At the DFT (r2SCAN) level, ordered LiBa$_{0.5}$Ca$_{0.5}$Sb$_{0.5}$As$_{0.5}$ (C2/m) shows a formation energy from the elements of -1.16 eV/atom.
At the PET-OMat-S (machine-learned potential) level, Si7C (I-42m) (at 2.5 GPa) shows a volume per atom of 17.0 Å3/atom.
At the PET-OMat-S (machine-learned potential) level, ordered Ba$_{0.25}$Sr$_{0.75}$CdIn (Pm) shows a bulk elastic modulus of 31 GPa.
At the hybrid DFT (HSE06) level, ordered Zn$_{0.5}$Cd$_{0.5}$SnP$_{1.5}$As$_{0.5}$ (P1) (+1% (001) biaxial strain) shows a min. optical phonon freq. at Γ (imag. as negative) of 68.28 cm⁻¹.